DFT results

* gaseous LaCl2(OEt), name: dichloro(ethoxo)lanthanum: ωB97X-D3(BJ) La-Cl distance (center to ligand) 2.624 Å, La-O distance 2.132 Å, Cl-La-Cl angle 121 degrees, smallest Cl-La-O angle 115 degrees, largest Cl-La-O angle 116 degrees